First-principles data

compound; symmetry; system; functional; remark; result
gaseous [V(OH)4]2; -; -; ωB97M-V//PBE0-D3(BJ); a ground state's spin is unsure; energy of the BS singlet above the triplet 0.2 kJ/mol
gaseous PbOF⁻; -; anion of: fluorooxolead; ωB97M-V//ωB97X-D3(BJ); -; spin degeneracy of the electronic ground state 1
reaction Al(C2H5)(acac)* → Al(acac)* + C2H5* on Al-terminated θ-CuAl2(001); -; acac: acetylacetonate; harmonic transition-state theory on RPBE//rev-vdW-DF2; the surface itself rearranges; lg(k_rev/s⁻¹) at 300 °C, site-normalised, unit coverages 10.6
3C-SiC; #216; N-on-C substitution, defect charge of +1; PBEsol; -; onsite force constant Φ_ii of the nitrogen atom along any direction 17.7 eV/Å²
interstitial N2 in a-InGaZnO with In:Ga:Zn = 1:2:1; -; charge 0, as an N2 molecule, with N bonded to no metal, and N bonded to Zn at 2.46 Å; r2SCAN; a learned potential made the glass; "internuclear separation of the bonded N–N pair 1.094 Å; highest harmonic wavenumber of the defect with the host atoms frozen 2391 cm⁻¹; Bader charge averaged over those N atoms -0.03 e"
HfZrO4; #7; F hopping between interstitial positions, an ordered alloy, path: the lowest for long-range travel along one line, charge -1; r2SCAN; "a rival form or path lies close; not checked against measurements"; "migration volume ΔV_m = ∂E_m/∂P -0.1 Å3; slope of migration energy vs. tensile biaxial strain in the (001) plane 76 meV/%; strain derivative of the migration barrier for uniaxial stress along [100] (tensile strain positive) 13 meV/%"
interstitially incorporated Cu in amorphous Al2SiO5; -; midgap Fermi level; r2SCAN; "not checked against measurements; a learned potential made the glass"; energetically favored charge state 1 e
gas-phase abstraction Ru(cymene)(chd) + H → Ru(cyclo[C(CH(CH3)2)CHCHC(CH2)CHCH])(chd) + H2; -; chd: 1,3-cyclohexadiene, cymene: p-cymene; r²SCAN-D4//ωB97X-D3(BJ); the same calculation in ωB97M-V missed its lab check on activation energies; enthalpy of activation at 298 K (doublet pathway, from separated reactants) -9.6 kJ/mol
HfO2 in the polar orthorhombic Pca2_1 structure with Zr replacing 75% of the cations, the dopants filling adjacent (001) cation planes of the polar phase in turn; -; unstrained Zr24Hf8O64 supercell; r2SCAN; not checked against measurements; mean electronic dielectric constant 4.96
bare Ru(0001) vs. a-SiO2 (4.1 OH/nm²); -; "initial uptake of tricarbonyl(trimethylenemethane)ruthenium after the inhibitor 2,2,6,6-tetramethyl-3,5-heptanedione (enol) (100 Pa; a layer with a one-molecule gap in each cell wherever it stays), 10 Pa precursor partial pressure"; transition-state theory on optB88-vdW//r²SCAN+rVV10 (no better than guessing on published processes); "r2SCAN+rVV10 missed its lab check on sticking probabilities; first steps on ideal surfaces, not a film's selectivity; one patch of a glass that a learned potential made; the limits are for a further step that takes 1 s or no time; the reference surface relaxed to a lower form; the slab has a lower form; this approach missed its lab check on selectivity; uptake on Ru(0001) is rough; uptake on SiO2 may be too low"; "lower bound on log10 of the ratio of uptake rates, Ru(0001) to SiO2, at 250 °C 5.7; lower bound on log10 of the ratio of uptake rates, Ru(0001) to SiO2, at 350 °C 5.6; upper limit of log10 of the uptake rate on Ru(0001) over that on SiO2 at 250 °C 8.3; upper limit of log10 of the uptake rate on Ru(0001) over that on SiO2 at 350 °C 9.9"
cyclo[CCCCHCH] adsorbed on Al-terminated RuAl(100); -; -; r²SCAN+rVV10//rev-vdW-DF2; the same calculation in rev-vdW-DF2 missed its lab check; energy of formation from CH4(g) and H2(g) 8.09 eV
alpha-Al2O3; #167; O interstitial, charge -2, C2 symmetry, local vibrational mode: the highest of 2; PBEsol at r²SCAN's lattice; its lab check passed, but had no case like this; harmonic vibrational frequency (80-site supercell, single k-point) 950 cm⁻¹
gas-phase reaction HfCl3(StBu) → HfCl3(SH) + Me2C=CH2; -; -; r²SCAN-D4//PBE0-D3(BJ); not checked against measurements; one-step activation enthalpy at 298 K 143.8 kJ/mol
solid Ru(C5H4I)(C5H5) (C5H4I has SMILES Ic1cc[cH-]c1); -; molecular crystal, space group Pc, 4 formula units per primitive cell, hypothetical packing copied from the Fe analogue; PBE0-D4//rev-vdW-DF2; the same calculation in rev-vdW-DF2 missed its lab check on differences between like compounds; "vibrationless sublimation energy Δ_subE at 0 K 93.3 kJ/mol; ΔH_sub(298 K) estimated as ΔE_static − 2RT 88.4 kJ/mol; D4 London dispersion contribution to the sublimation energy (no vibrations) 99.2 kJ/mol"
MoSi2; #139; Na hopping between interstitial positions; optB86b-vdW on r²SCAN geometries; "not checked against measurements; may not be converged with the cell's size"; formation energy of the highest transition state for Na migration, referenced to bulk Na 9.13 eV
gas-phase EI fragmentation pathway GeH(OH)2 + e⁻ → Ge(OH)2 + H⁺ + 2e⁻; -; -; r²SCAN-D4//ωB97X-D3(BJ); not checked against measurements; thermochemical onset at 0 K 14.81 eV
interstitial C solute at an asymmetric Σ23 40.5° grain boundary in bcc Mo with (5 -14 3)/(-5 -13 6) boundary planes; -; ML-potential energy ranking 17 of 82 (1 = lowest energy), solute loading 0.66 atoms per nm²; LAK + Landauer transport; the same calculation in r2SCAN missed its lab check on pure metals' clean boundaries; "ΔRA relative to the clean boundary 0.074 fΩ m²; specific resistance (resistance × area) 1.05 fΩ m²; mean reflection coefficient for electrons arriving from the (5 -14 3) grain 55.5 %; mean reflection coefficient for electrons arriving from the (-5 -13 6) grain 54.8 %; Landauer conductance divided by cross-sectional area 0.5257 ×10¹⁵ S/m²"
polar o-phase (Pca21) HfO2 (001) film with 6 layers of metal ions and vacuum on both sides; -; c as the polar axis, H⁺ adsorbed on the negative surface and O exchanged for N on the positive surface, 1 of each per cell of area 26 Å²; r²SCAN+rVV10; "not checked against measurements; sensitive to the arrangement of H; the k-mesh can miss a band edge"; "electron affinity χ of the positively poled surface, referenced to the bulk conduction band minimum 2.43 eV; electron affinity (EA) based on the bulk conduction band edge, on the face with negative polarisation charge 1.86 eV"
elementary step WO2I* + * → WOI* + O* on tetragonal WSi2(112) with Si termination; -; -; harmonic transition-state theory on rev-vdW-DF2; "this method missed its lab check on barriers; the surface itself rearranges; the saddle has no imaginary mode on a rigid slab"; lg(k_rev/s⁻¹) at 300 °C, site-normalised, unit coverages 3.5
gas-phase reaction PH2(OMe) → PH + MeOH; -; -; ωB97M-V//PBE0-D3(BJ); "not checked against measurements; the products need a change of spin"; "one-step activation enthalpy at 298 K 266.4 kJ/mol; Gibbs free energy of activation at 298 K and 1 bar (one step) 264 kJ/mol; Gibbs free energy of activation at 500 K and 1 bar (one step) 263 kJ/mol; Gibbs free energy of activation at 700 K and 1 bar (one step) 261 kJ/mol"
N2H4 on Ru(0001) in the presence of preadsorbed Cp (1.9 × 10¹⁴ cm⁻²); -; lateral cell area: 1.59 nm²; rev-vdW-DF2; "this method missed its lab check on clean surfaces; the clean surface's cell may differ in width"; coverage-induced change in adsorption energy from the clean surface (positive if weaker) 0.45 eV
gas-phase reaction MoCpMe(CO)3 + SiH4 → MoCpH(CO)3 + SiH3Me; -; -; r²SCAN-D4//PBE0-D3(BJ); not checked against measurements; reaction enthalpy change, ΔH_rxn (298 K) -77.3 kJ/mol
the gas-phase dissociation RuH2(CO)2 → RuH(CO)2 + H; -; -; r²SCAN-D4//ωB97X-D3(BJ); not checked against measurements; BDE at 0 K 2.94 eV
TiN; #225; relaxed [100] tensile loading at a fixed hydrostatic pressure of −2 GPa, stress and strain measured from equilibrium at that pressure; r2SCAN; -; "σ_true (tension, ε = 1%) 5.33 GPa; σ_true (tension, ε = 2.5%) 12.1 GPa; σ_true (tension, ε = 5%) 20.7 GPa; σ_true (tension, ε = 7.5%) 26.9 GPa"
W(CO)6 on the bare CoSi2(111) surface, terminated by a complete Si-Co-Si trilayer; -; undissociated, 0.91 molecules/nm²; r²SCAN+rVV10; "partly dissociated, with a bond stretched by over 18%; at best metastable, as a reacted form is lower in r2SCAN+rVV10"; "Q_Bader(adsorbate), net -2.48 e; work function change upon adsorption -0.14 eV"
pristine (001) facet of C54-type TiSi2; -; "N atom (in C2H6N; bonded to 2 C, and to Ti of the surface; one of 2 alike) of reacted Sn(NMe2)4 (split into C2H6NSn (on Si and Ti), 2 × C2H6N (on Ti) and C2H6N (on Si)), surface coverage 0.64 nm⁻²"; PBEsol ΔSCF on r²SCAN+rVV10 geometries; "not checked against measurements; the thin slab distorts; the surface is metastable, as it has a lower form; other products may be lower"; ΔBE(N 1s) relative to N bound to 2 C and Sn in TDMASn vapor after adding the pre-adsorption work function φ -1.65 eV
beta-Ga2O3; #12; Ga vacancy adjacent to H at an interstitial site, charge -2, at a 4-fold site of Ga, 4-fold site of Ga and a 4-fold site of Ga, C1 symmetry, atom: the defect's H, with 1 O as neighbours; r2SCAN; -; "on-site force constant along the stiffest axis (all other atoms fixed) 45.8 eV/Å²; on-site force constant along the intermediate principal axis (all other atoms fixed) 2.64 eV/Å²; self-force constant along the softest principal axis with the rest of the lattice frozen 1.57 eV/Å²; E_ZP(H) − E_ZP(D) in the harmonic approximation 88 meV"
bare W(110); -; "reaction Hf(NO3)4 → HfN4O12* (with its ring open) at a full inhibitor layer of aniline (bound by aniline → C6H6N* + ½ H2; 2.0 per nm²), less one molecule per cell,, 1.48 nm² cell"; rev-vdW-DF2//r²SCAN+rVV10; "not checked against measurements; other bonds change too"; reaction energy from the separated reactants to the adsorbed products -17.71 eV
F⁻ + HfF2Cl dissociation channel of isolated HfF3Cl⁻; -; -; ωB97M-V//ωB97X-D3(BJ); not checked against measurements; dissociation energy (T = 0 K) 4.20 eV
the aqueous cleavage of the Si-O bond of Si(OPO(OH)2)(OSiH3)2-OSiH3 (a cluster model of SiO2) by HF; -; 3 further explicit waters, etchant at 1 mol/L, associative path; ωB97M-V/SMD//B3LYP-D4; this method missed its lab check; electronic energy of the product complex relative to the isolated reactants -74.3 kJ/mol
hydroxylated (-111) surface of monoclinic ZrO2 with 4.5 bridging OH groups per nm²; -; "C atom (in C6H6N; bonded to H and 2 C; one of 4 alike) of the adsorbed product of the step OH* + aniline → NHPh* + H2O, surface coverage 0.75 nm⁻²"; HSE06 ΔSCF on r²SCAN+rVV10 geometries; "not checked against measurements; the product may have lower forms"; core-level C 1s binding-energy shift (relative to C bonded to H and 2 C in gaseous aniline, 1.39 and 1.40 Å from its heavy neighbours) -1.09 eV
wurtzite CdSe; #186; Mo-on-Cd substitution; r²SCAN+rVV10 with HSE06 band edges; "spin-orbit coupling matters here, and is left out; less sure for a partly filled d or f shell"; "trap level E_t − E_v (2+/+) 0.97 eV; trap depth E_c − E_t (2+/+) 0.61 eV; trap level E_t − E_v (+/0) 1.55 eV; trap depth E_c − E_t (+/0) 0.03 eV"